Calculated properties

formula  space group  case  functional  remark  relative energy E_rel (reference: I212121 ordering) [meV atom⁻¹]
GeSSe  Cc  -  PBE+D3(BJ)  doubtful: it includes the strain energy of another functional's geometry  -0.243
CuGaSSe  No. 39  -  PBE+D3(BJ)  doubtful: it includes the strain energy of another functional's geometry  32.86
Cd2SSe  No. 115  P-4m2 chemical order, 67% hetero-pairs  DFT (r2SCAN)  -  1.800
SiGe  Cm  -  Tersoff (force field)  -  0.330